With DFT-r2SCAN, we obtain for a dangling bond on nitrogen bridging two silicon atoms, with fluorine introduced, near the interface of a Si4O5N2 film on (001)-oriented Si (in the amorphous Si4O5N2, 4.5 Å away from interface 2) (remark: one site in one model; the site was built around H, so may be tight; a lower structure may be missing; not checked against measurements) a reaction energy ΔE for passivation with a reservoir of F2 molecules (Fermi level in the middle of the silicon band gap, negative when exothermic) of -1.05 eV and an E(products) − E(reactants) for passivation by HF yielding 1/2 H2, with ε_F at silicon midgap of 1.77 eV. With HISS, we obtain for an O vacancy with added F near the interface of amorphous Al2O3 on amorphous In3GaZn2O8 (1.3 Å into the amorphous Al2O3 from interface 1) (remark: one site in one model; a nearby site is lower; a lower state of another sort isn't counted; a lower structure may be missing; not checked against measurements) a ΔE_pass relative to F2 molecules, E_F at mid-gap of a-In3GaZn2O8 (negative = exothermic) of -4.14 eV and an energy change on passivation from HF, evolving 1/2 H2, with the Fermi level at midgap of amorphous In3GaZn2O8 (exothermic < 0) of -1.10 eV. Calculations on a complex of one oxygen vacancy and 2 additional fluorine atoms near the boundary between an amorphous Al2O3 film and bixbyite-phase In2O3(001) (site in bixbyite In2O3, depth 4.7 Å, origin at interface 1) with DFT-r2SCAN (remark: one site in one model; not checked against measurements) yield a ΔE_rxn of passivation at E_F = (E_c + E_v)/2 of bixbyite In2O3 (reference: F2 molecules, negative = exothermic) of -6.09 eV and a passivation reaction energy (negative if exothermic) from 2 HF, releasing H2 (Fermi level at mid-gap of bixbyite In2O3) of -0.46 eV. Calculations on an O vacancy with added 2 F near the interface of amorphous HfO2 on amorphous InGa3Zn2O8 (1.4 Å into the amorphous InGa3Zn2O8 from interface 1) with DFT-r2SCAN (remark: one site in one model; includes a wider rearrangement of the stack; a lower structure may be missing; not checked against measurements) yield a ΔE_pass relative to F2 molecules, E_F at mid-gap of a-InGa3Zn2O8 (negative = exothermic) of -4.55 eV and an E_pass for passivation with 2 HF molecules and H2 evolution, negative if exothermic, E_F = midgap of amorphous InGa3Zn2O8 of 1.09 eV. Calculations on model 2 of the a-SiO2/a-InGaZnO4 interface with a nearby O vacancy and added F (in the amorphous InGaZnO4, 1.3 Å away from interface 2) with DFT-r2SCAN (remark: one site in one model; a lower structure may be missing; not checked against measurements) yield a ΔE_pass relative to F2 molecules, E_F at mid-gap of a-InGaZnO4 (negative = exothermic) of -3.71 eV and an energy change on passivation from HF, evolving 1/2 H2, with the Fermi level at midgap of amorphous InGaZnO4 (exothermic < 0) of -0.89 eV. Calculations on oxygen-vacancy–fluorine complex near the interface of an amorphous HfO2 film on amorphous In3GaZn2O8 (in the amorphous In3GaZn2O8, 0.5 Å away from interface 2) with HISS (remark: one site in one model; the defect moves or rebonds away from this site; a lower structure may be missing; not checked against measurements) yield a ΔE_pass relative to F2 molecules, E_F at mid-gap of a-In3GaZn2O8 (negative = exothermic) of -2.77 eV and an energy change on passivation from HF, evolving 1/2 H2, with the Fermi level at midgap of amorphous In3GaZn2O8 (exothermic < 0) of 0.27 eV. Calculations on O vacancy decorated with 2 F atoms near the amorphous Al2O3/amorphous InGaZn4O7 interface (in the amorphous Al2O3, 0.4 Å away from interface 2) with DFT-HSE06 (remark: one site in one model; a nearby site is lower; a lower state of another sort isn't counted; includes a wider rearrangement of the stack; an unsure charge correction; a lower structure may be missing; not checked against measurements) yield a ΔE_pass relative to F2 molecules, E_F at mid-gap of a-InGaZn4O7 (negative = exothermic) of -5.25 eV and an E_pass for passivation with 2 HF molecules and H2 evolution, negative if exothermic, E_F = midgap of amorphous InGaZn4O7 of 0.56 eV. With DFT-r2SCAN, we obtain for oxygen-vacancy–fluorine complex near the interface of an amorphous HfO2 film on amorphous SiO2 (in the amorphous HfO2, 1.2 Å away from interface 1) (remark: one site in one model; a nearby site is lower; a lower state of another sort isn't counted; a lower structure may be missing; includes a wider rearrangement of the stack; not checked against measurements) a ΔE_pass relative to F2 molecules, E_F at mid-gap of a-HfO2 (negative = exothermic) of -5.35 eV and an energy change on passivation from HF, evolving 1/2 H2, with the Fermi level at midgap of amorphous HfO2 (exothermic < 0) of -2.53 eV.